Computed values

crystal; case; functional; remark; result
Rh(CH₂CHCH₂)(CO)₂* → Rh(CH₂CHCH₂)(CO)* + CO* on Rh(211); -; harmonic transition-state theory on optB88-vdW//rev-vdW-DF2; the same calculation in rev-vdW-DF2 missed its lab check on barriers; "log10(k_f/s⁻¹) at 200 °C 12.5; log10(k_f/s⁻¹) at 300 °C 12.6; log10(k_f/s⁻¹) at 400 °C 12.7; log10 of the backward rate constant in site⁻¹ s⁻¹ at 300 °C and unit coverages 8.9; log10 of the fraction of gas-phase collisions with the surface that lead to reaction at 300 °C 0.0"
BN* → B* + N* on Mo(110); -; harmonic transition-state theory on rev-vdW-DF2; this method missed its lab check on barriers; "log10(k_f/s⁻¹) at 200 °C -0.9; log10(k_f/s⁻¹) at 300 °C 1.6; log10(k_f/s⁻¹) at 400 °C 3.3; log10 of the backward rate constant in site⁻¹ s⁻¹ at 300 °C and unit coverages 5.3"
reaction Hdmap* → dmap* + H* on Si-terminated NiSi2(111); Hdmap: 1-dimethylamino-2-propanol, dmap: 1-dimethylamino-2-propoxide; harmonic transition-state theory on r2SCAN+rVV10//rev-vdW-DF2; the same calculation in rev-vdW-DF2 missed its lab check on barriers; "log10(k_f/s⁻¹) at 200 °C 8.1; log10(k_f/s⁻¹) at 300 °C 8.7; log10(k_f/s⁻¹) at 400 °C 9.2; log10 of the backward rate constant in site⁻¹ s⁻¹ at 300 °C and unit coverages -2.4; log10 of the fraction of gas-phase collisions with the surface that lead to reaction at 300 °C 0.0"
the reaction BH* → B* + H* on Ir(111); -; harmonic transition-state theory on optB88-vdW//rev-vdW-DF2; the same calculation in rev-vdW-DF2 missed its lab check on barriers; "log10(k_f/s⁻¹) at 200 °C 8.2; log10(k_f/s⁻¹) at 300 °C 9.1; log10(k_f/s⁻¹) at 400 °C 9.6; log10 of the backward rate constant in site⁻¹ s⁻¹ at 300 °C and unit coverages 11.4"
formation of Ti(N(CH₃)₂)2Cl* and AlCl₃* from Ti(N(CH₃)₂)2Cl₂* and AlCl₂* on the Al termination of Al₃Ti(110); -; harmonic transition-state theory on r2SCAN+rVV10//rev-vdW-DF2; the same calculation in rev-vdW-DF2 missed its lab check on barriers; "base-10 logarithm of the per-site forward rate constant in s⁻¹ at 200 °C and unit coverages 8.1; base-10 logarithm of the per-site forward rate constant in s⁻¹ at 300 °C and unit coverages 8.9; base-10 logarithm of the per-site forward rate constant in s⁻¹ at 400 °C and unit coverages 9.4; log10 of the backward rate constant in site⁻¹ s⁻¹ at 300 °C and unit coverages 6.9"
CH₃CH₂CH₂CH₂* → CH₃CH₂CH₂CH* + H* on the Si-terminated tetragonal WSi₂(112) surface; -; harmonic transition-state theory on RPBE//rev-vdW-DF2; the barrier may be too low, as DFT didn't follow the whole path; "log10(k_f/s⁻¹) at 200 °C -3.8; log10(k_f/s⁻¹) at 300 °C -0.9; log10(k_f/s⁻¹) at 400 °C 1.2; log10 of the backward rate constant in site⁻¹ s⁻¹ at 300 °C and unit coverages 2.4"
reaction cyclo[CCHCHCHCHCHCHCH]* → CHCHCHCHCCHCHCH* on Al-terminated θ-CuAl2(001); -; harmonic transition-state theory on RPBE//rev-vdW-DF2; the surface itself rearranges; "log10(k_f/s⁻¹) at 200 °C -1.1; log10(k_f/s⁻¹) at 300 °C 1.3; log10(k_f/s⁻¹) at 400 °C 3.0; base-10 logarithm of the reverse reaction rate constant in s⁻¹ at 300 °C -1.5"
dissociation of adsorbed AlH(acac) into adsorbed AlH and adsorbed acac on Al/Ir-terminated IrAl(110); acac: acetylacetonate; harmonic transition-state theory on rev-vdW-DF2; "this method missed its lab check on barriers; a bond is so stretched that an adsorbate may be little more than its pieces; the saddle has no imaginary mode on a rigid slab; the surface itself rearranges; the barrier may be far too high, as the path may not begin at the reactant's lowest pose"; "log10(k_f/s⁻¹) at 200 °C -10.0; log10(k_f/s⁻¹) at 300 °C -6.5; log10(k_f/s⁻¹) at 400 °C -4.0"
the reaction chd* → cyclo[CH2CHCHCHCHCH]* + H* on Ru(10-15); chd: 1,3-cyclohexadiene; harmonic transition-state theory on rev-vdW-DF2; this method missed its lab check on barriers; "log10(k_f/s⁻¹) at 200 °C 11.3; log10(k_f/s⁻¹) at 300 °C 11.6; log10(k_f/s⁻¹) at 400 °C 11.7; log10 of the backward rate constant in site⁻¹ s⁻¹ at 300 °C and unit coverages 6.8; log10 of the fraction of gas-phase collisions with the surface that lead to reaction at 300 °C 0.0"
reaction Ni(CH2CHCH)* → Ni* + CH2CHCH* on Ni-terminated δ-Ni2Si(100) (axes b < a < c); -; harmonic transition-state theory on rev-vdW-DF2; "this method missed its lab check on barriers; the saddle has no imaginary mode on a rigid slab"; "log10(k_f/s⁻¹) at 200 °C 8.6; log10(k_f/s⁻¹) at 300 °C 9.4; log10(k_f/s⁻¹) at 400 °C 9.9; log10 of the backward rate constant in site⁻¹ s⁻¹ at 300 °C and unit coverages 10.9"
the reaction CH3C(N)CH2O* → CH3C(CH2)N* + O* on Cu(111); -; harmonic transition-state theory on optB88-vdW//rev-vdW-DF2; the same calculation in rev-vdW-DF2 missed its lab check on barriers; "log10(k_f/s⁻¹) at 200 °C 1.1; log10(k_f/s⁻¹) at 300 °C 3.1; log10(k_f/s⁻¹) at 400 °C 4.5; log10 of the backward rate constant in site⁻¹ s⁻¹ at 300 °C and unit coverages 8.0"
step in which surface-bound Al(N(CH₃)₂)3 and NiCl₂ react to leave Al(N(CH₃)₂)3Cl and NiCl bound to the (110) face of NiAl terminated by aluminum and nickel; -; harmonic transition-state theory on RPBE//rev-vdW-DF2; only an estimate, as no saddle converged; "base-10 logarithm of the per-site forward rate constant in s⁻¹ at 200 °C and unit coverages 0.4; base-10 logarithm of the per-site forward rate constant in s⁻¹ at 300 °C and unit coverages 2.3; base-10 logarithm of the per-site forward rate constant in s⁻¹ at 400 °C and unit coverages 3.6; log10 of the backward rate constant in site⁻¹ s⁻¹ at 300 °C and unit coverages 9.5"
H-elimination step cyclo[C(CH)CCHCHCH]* → cyclo[C(C)CCHCHCH]* + H* on an Al₃Sc(111) slab with Al/Sc termination; -; harmonic transition-state theory on r2SCAN+rVV10//rev-vdW-DF2; the same calculation in rev-vdW-DF2 missed its lab check on barriers; "log10(k_f/s⁻¹) at 200 °C -0.4; log10(k_f/s⁻¹) at 300 °C 2.0; log10(k_f/s⁻¹) at 400 °C 3.7; log10 of the backward rate constant in site⁻¹ s⁻¹ at 300 °C and unit coverages 6.1"
reaction Al(CH3CH(CH2)CH3)2(Cp)* → Al(CH3CH(CH2)CH3)(Cp)* + CH3CH(CH2)CH3* on Al-terminated γ-TiAl(110); -; harmonic transition-state theory on optB88-vdW//rev-vdW-DF2; "the same calculation in rev-vdW-DF2 missed its lab check on barriers; the saddle has no imaginary mode on a rigid slab"; "log10(k_f/s⁻¹) at 200 °C 12.0; log10(k_f/s⁻¹) at 300 °C 12.1; log10(k_f/s⁻¹) at 400 °C 12.2; log10 of the backward rate constant in site⁻¹ s⁻¹ at 300 °C and unit coverages 6.0; log10 of the fraction of gas-phase collisions with the surface that lead to reaction at 300 °C -0.1"
the reaction RuH(PF3)3* → RuH(PF3)2* + PF3* on Al-terminated RuAl(100); -; harmonic transition-state theory on optB88-vdW//rev-vdW-DF2; "the same calculation in rev-vdW-DF2 missed its lab check on barriers; only an estimate, as no saddle converged"; "log10(k_f/s⁻¹) at 200 °C 7.0; log10(k_f/s⁻¹) at 300 °C 8.1; log10(k_f/s⁻¹) at 400 °C 8.9"
splitting of Hf(NH)I₂* into HfI₂* + NH* on the mixed hafnium/nitrogen-terminated HfN(100) surface; -; harmonic transition-state theory on optB88-vdW//rev-vdW-DF2; "the same calculation in rev-vdW-DF2 missed its lab check on barriers; the program warned about an electronic state"; "log10(k_f/s⁻¹) at 200 °C -9.2; log10(k_f/s⁻¹) at 300 °C -5.3; log10(k_f/s⁻¹) at 400 °C -2.5; log10 of the backward rate constant in site⁻¹ s⁻¹ at 300 °C and unit coverages 7.8"
elementary step *SiBr₂Cl → *SiBr₂ + *Cl on the Si/Ti-terminated (131) facet of TiSi₂ (C54 structure, a < b < c); -; harmonic transition-state theory on optB88-vdW//rev-vdW-DF2; "the same calculation in rev-vdW-DF2 missed its lab check on barriers; a reactant or product has no intact minimum; further bonds break past the saddle"; "log10(k_f/s⁻¹) at 200 °C 11.7; log10(k_f/s⁻¹) at 300 °C 11.9; log10(k_f/s⁻¹) at 400 °C 12.0"